With r2SCAN+rVV10//rev-vdW-DF2, we obtain for ring-opening reaction of cyclo[CCCHCHCH]* to adsorbed CCHCHCHC over Ru(101̄1) (remark: the same calculation in rev-vdW-DF2 missed its lab check; no saddle, as the path falls straight to the products) an energy of the proposed path's top above the adsorbed reactant of 0.76 eV. Calculations on AlHF₂* dissociation to AlF₂* + H* at the (111) surface of iridium with r2SCAN+rVV10//rev-vdW-DF2 (remark: the same calculation in rev-vdW-DF2 missed its lab check; a bond is so stretched that an adsorbate may be little more than its pieces; no saddle was found on the path) yield an energy of the proposed path's top above the adsorbed reactant of 0.23 eV. Calculations on the reaction Al(CH3)3* → Al(CH3)2* + CH3* on Mo(321) with r2SCAN+rVV10//rev-vdW-DF2 (remark: the same calculation in rev-vdW-DF2 missed its lab check; no saddle was found on the path; the top lies below the separated reactants or products) yield an energy of the proposed path's top above the adsorbed reactant of -0.02 eV and an energy of the proposed path's top relative to the gas-phase reactant of -2.86 eV. Calculations on Ti(CH₃)Cl₂* dissociation to Ti(CH₃)Cl* + Cl* on the (110) face of the γ phase of TiAl, Al-terminated with optB88-vdW//rev-vdW-DF2 (remark: the same calculation in rev-vdW-DF2 missed its lab check; no saddle was found on the path) yield an energy of the proposed path's top above the adsorbed reactant of 0.39 eV. With r2SCAN+rVV10//rev-vdW-DF2, we obtain for Rh(cyclo-CCHCHCHCH)(CH₂CHCHCH₂)* → Rh(CH₂CHCHCH₂)* + cyclo-CCHCHCHCH* on Rh(211) (remark: the same calculation in rev-vdW-DF2 missed its lab check; no saddle, and the path may rise further; the slab's lower magnetic state isn't used) an energy of the proposed path's top above the adsorbed reactant of 0.52 eV. With r2SCAN+rVV10//rev-vdW-DF2, we obtain for the HCl(a) → Cl(a) + H(a) dissociation step on the Al-terminated RuAl(100) facet (remark: the same calculation in rev-vdW-DF2 missed its lab check; no saddle was found on the path) an energy of the proposed path's top above the adsorbed reactant of 0.15 eV and an energy of the proposed path's top relative to the gas-phase reactant of -0.15 eV. With RPBE//rev-vdW-DF2, we obtain for the reaction SiClF* → SiF* + Cl* on Ni/Si-terminated NiSi(111) (remark: no saddle, as the path falls straight to the products) an energy of the proposed path's top above the adsorbed reactant of 0.43 eV. Calculations on the reaction AlH3(N(CH3)3)* → AlH3* + N(CH3)3* on Al-terminated θ-CuAl2(001) precovered with 2.2 dmap per nm² (1.83 nm² cell, dmap: 1-dimethylamino-2-propoxide) with rev-vdW-DF2 (remark: this method missed its lab check on clean surfaces' barriers; the surface itself rearranges; no saddle, and the path may rise further) yield an energy of the proposed path's top above the adsorbed reactant of 0.22 eV and an energy of the proposed path's top relative to the gas-phase reactant of -0.76 eV. With optB88-vdW//rev-vdW-DF2, we obtain for the reaction Al(CH3CH(CH2)CH3)(CH2CHCH2)* → Al(CH3CH(CH2)CH3)* + CH2CHCH2* on Al/Ni-terminated NiAl(110) (remark: the same calculation in rev-vdW-DF2 missed its lab check; no saddle was found on the path) an energy of the proposed path's top above the adsorbed reactant of 0.44 eV. With optB88-vdW//rev-vdW-DF2, we obtain for the reaction W((CH3)3CN)2* → W((CH3)3CN)* + (CH3)3CN* on W(110) (remark: the same calculation in rev-vdW-DF2 missed its lab check; no saddle, and the path may rise further) an energy of the proposed path's top above the adsorbed reactant of 0.87 eV. Calculations on the elementary step Al(C₂H₅)₂(CH₃)* + * → Al(C₂H₅)₂* + CH₃* on Al-terminated Al₃Ta(110) with r2SCAN+rVV10//rev-vdW-DF2 (remark: the same calculation in rev-vdW-DF2 missed its lab check; no saddle, as the path falls straight to the products; the top lies below the separated reactants or products) yield an energy of the proposed path's top above the adsorbed reactant of 0.11 eV and an energy of the proposed path's top relative to the gas-phase reactant of -1.44 eV. With r2SCAN+rVV10//rev-vdW-DF2, we obtain for the elementary step Mo(CO)₄* + * → Mo(CO)₃* + CO* on Si-terminated Mo₃Si(110) (remark: the same calculation in rev-vdW-DF2 missed its lab check; no saddle, as the path falls straight to the products) an energy of the proposed path's top above the adsorbed reactant of 0.36 eV. With RPBE//rev-vdW-DF2, we obtain for the reaction Al(EtCp)I* → Al(EtCp)* + I* on Al/Ir-terminated IrAl(110) (remark: the barrier may be far too high, as the path may not begin at the reactant's lowest pose; no saddle, as the path falls straight to the products) an energy of the proposed path's top above the adsorbed reactant of 0.08 eV. With optB88-vdW//rev-vdW-DF2, we obtain for the conversion of adsorbed MoO(NH)Cl₃ to adsorbed MoO(HCl)NCl₂ on Mo/N-terminated β-Mo₂N(001) (remark: the same calculation in rev-vdW-DF2 missed its lab check; no saddle was found on the path; the top lies below the separated reactants or products) an energy of the proposed path's top above the adsorbed reactant of 1.26 eV. Calculations on SiHI(ads) → SiI(ads) + H(ads) on hexagonal MoSi₂(101̄1) (Si termination) with optB88-vdW//rev-vdW-DF2 (remark: the same calculation in rev-vdW-DF2 missed its lab check; the surface itself rearranges; no saddle was found on the path) yield an energy of the proposed path's top above the adsorbed reactant of 0.24 eV. With rev-vdW-DF2, we obtain for the decomposition of surface-bound SiI₂OH to surface-bound SiI₂ and OH on silicon-terminated tetragonal WSi₂(112) (remark: this method missed its lab check; no saddle, as the path falls straight to the products) an energy of the proposed path's top above the adsorbed reactant of 0.02 eV. Calculations on the reaction TaCp(CO)* → Ta(CO)* + (Cp)* on N-terminated ε-TaN(10-11) with optB88-vdW//rev-vdW-DF2 (remark: the same calculation in rev-vdW-DF2 missed its lab check; no saddle, and the path may rise further) yield an energy of the proposed path's top above the adsorbed reactant of 1.52 eV. Calculations on the elementary step SiHCH₂CHCH₂* + * → CH₂CHCH₂* + SiH* on Si-terminated NiSi₂(111) with optB88-vdW//rev-vdW-DF2 (remark: the same calculation in rev-vdW-DF2 missed its lab check; no saddle, as the path falls straight to the products) yield an energy of the proposed path's top above the adsorbed reactant of 0.61 eV. With RPBE//rev-vdW-DF2, we obtain for the reaction cyclo[CH2CH2CH2CH2CH2CH2]* → cyclo[CH2CH2CH2CH2CH2CH]* + H* on Si-terminated Mo5Si3(110) (remark: no saddle was found on the path; the reactant is unbound in this method, so this means little) an energy of the proposed path's top above the adsorbed reactant of 1.31 eV. With optB88-vdW//rev-vdW-DF2, we obtain for the reaction SiFI3* → SiFI2* + I* on Si-terminated MnP-type RhSi(011) (axes b < a < c) (remark: the same calculation in rev-vdW-DF2 missed its lab check; no saddle, as the path falls straight to the products; the top lies below the separated reactants or products) an energy of the proposed path's top above the adsorbed reactant of -0.04 eV and an energy of the proposed path's top relative to the gas-phase reactant of -1.01 eV. Calculations on Al(CH₃CH(CH₂)CH₃)(CH₃)* → Al(CH₃CH(CH₂)CH₃)* + CH₃* on the Al-terminated Al₃Ti(110) surface with RPBE//rev-vdW-DF2 (remark: no saddle, as the path falls straight to the products) yield an energy of the proposed path's top above the adsorbed reactant of 0.17 eV. With r2SCAN+rVV10//rev-vdW-DF2, we obtain for *SiClN(CH₃)₂ → *SiN(CH₃)₂ + *Cl on CoSi₂(111) (Si-terminated) (remark: the same calculation in rev-vdW-DF2 missed its lab check; no saddle was found on the path) an energy of the proposed path's top above the adsorbed reactant of 0.72 eV. With r2SCAN+rVV10//rev-vdW-DF2, we obtain for the SiClF₂(a) → SiF₂(a) + Cl(a) step on the C49-TiSi₂(021) slab terminated by Si (bulk cell with a < c < b) (remark: the same calculation in rev-vdW-DF2 missed its lab check; no saddle was found on the path) an energy of the proposed path's top above the adsorbed reactant of 0.51 eV. Calculations on the reaction Ti(N(CH3)2)2(NH)Cl* → Ti(N(CH3)2)2(HCl)N* on N/Ti-terminated TiN(100) with r2SCAN+rVV10//rev-vdW-DF2 (remark: the same calculation in rev-vdW-DF2 missed its lab check; probably too high; no saddle, and the path may rise further; the top lies below the separated reactants or products) yield an energy of the proposed path's top above the adsorbed reactant of 2.72 eV.